First-principles data

MS-PBEl gives C6H5NO3 (space group P2_1/m, monoclinic) (at p = 2 GPa) a computed band gap of 2.79 eV.

PET-OMat-S (machine-learned potential) gives La3Ir7Pd2 (space group R-3m) a volume of 18.8 Å³ per atom.

hybrid DFT (HSE06) predicts that Au2CuPO4 (space group P1, triclinic) has a computed band gap of 0.99 eV.

Measurements on Ar (Fm-3m) find a = 5.31 Å (fcc, lower-temperature entry of two) and a density of 1.67 g/cm³ (solid). HSE06+D3 predicts that fcc Ar (space group Fm-3m, cubic) has a lattice constant a of 5.566 Å, a density of 1.539 g/cm³ and a mean distance to the nearest neighbour of 3.936 Å.

DFT (r2SCAN) gives NbCuNi (space group Pma2) a formation energy of -0.02 eV per atom.

DFT (PBEsol) gives HNiOF (space group R3m, rhombohedral) (moments at tetrahedral angles) a magnetic moment of 0.00 μB per atom.

SevenNet-l3i5 (machine-learned potential) predicts that Cr2TiTa2C5 (space group R3m, rhombohedral) has an elastic constant C44 of 156.4 GPa, a Poisson's ratio (Hill average) of 0.283, a longitudinal speed of sound in a polycrystal of 6.795 km/s, a transverse speed of sound in a polycrystal of 3.737 km/s and an elastic Debye temperature of 576.8 K.

hybrid DFT (HSE06) predicts that YbCl2 (space group Pnnm, orthorhombic) (constrained to the YbBr2 lattice) has a bulk modulus of 13 GPa.

rev-vdW-DF2 predicts that RuO4 (space group C2/c, monoclinic) (at p = 2 GPa) (remark: doubtful) has a hole mass (harmonic mean over directions) of 2.108 m_e.

DFT (r2SCAN) predicts that V5Ru3 (space group P4/mmm) (+1.5% biaxial strain in the (001) plane) has a lattice constant a of 3.009 Å, a lattice constant c of 11.91 Å, a density of 8.594 g/cm³, a mean distance to the nearest neighbour of 2.587 Å, a shortest distance from Ru to its first shell of neighbours of 2.602 Å and a longest distance from Ru to its first shell of neighbours of 2.609 Å.

PET-OMat-S (machine-learned potential) predicts that TaW2AlC2 (space group P6_3/mmc, hexagonal) has an elastic constant C44 of 139.2 GPa, a Poisson's ratio (Hill average) of 0.283, a longitudinal speed of sound in a polycrystal of 5.442 km/s, a transverse speed of sound in a polycrystal of 2.992 km/s and an elastic Debye temperature of 425.1 K.

PET-OMAD-S (machine-learned potential) gives Li3AgY4Se8 (space group P-3m1, trigonal) a lowest optical phonon at the zone centre (negative if imaginary) of 42.35 cm⁻¹.

vdW-DF-C09 predicts that In2Ga2SSe3 (space group Pm, monoclinic) (-1.2% biaxial strain parallel to (001)) has a hole mass (harmonic mean over directions) of 0.318 m_e.

DFT (r2SCAN) gives CuNbMo14 (space group Cmmm, orthorhombic) (at p = 2 GPa) a longest distance from Mo to its first shell of neighbours of 3.192 Å and a change in volume of -0.757 %.

MACE-MPA-0 (machine-learned potential) gives PdPtFeTe6 (space group P312, trigonal) a bulk modulus of 43 GPa.

DFT (r2SCAN) gives Ga3Al2P2Sb3 (space group I-4m2, tetragonal) a lattice constant a of 4.155 Å, a lattice constant c of 29.37 Å, a density of 4.523 g/cm³ and a mean distance to the nearest neighbour of 2.508 Å.

HSE06+BSE gives ScHI2 (space group R3m) a binding energy of the lowest direct exciton of 0.326 eV, an energy of the lowest bright exciton of 2.725 eV and a refractive index at 589 nm with excitons of 3.060.

SCAN gives Ti6In2O (space group Fm-3m) a computed band gap of 0.15 eV.

rSCAN gives MgPb3S4 (space group C2/m, monoclinic) (+1% biaxial strain parallel to (001)) an electron effective mass of 0.27 electron masses.

DFT (PBEsol) predicts that NbMnPt4Al2 (space group P4/mmm, tetragonal) (remark: not the ground state) has a magnetic moment of 0.00 μB per atom.

hybrid DFT (HSE06) predicts that Ti2PbN (space group R-3m, rhombohedral) has a formation energy of -0.97 eV per atom.

DFT (PBEsol) gives Nb5MoCo4 (space group P4/mmm, tetragonal) (-1% biaxial strain parallel to (001)) a volume of 14.1 Å³ per atom.

r2SCAN+rVV10 predicts that C4H24Cl2N8NiO8Te4 (space group P-1) has a computed band gap of 0.00 eV.

hybrid DFT (HSE06) predicts that KNa4Cl5 (space group Immm) has an elastic Debye temperature of 286.8 K.